Task: estimate the r²SCAN result for a tetragonal Li3In2GaTe6(110) slab (space group I-42d).
Answer: surface energy per unit area 0.33 J/m2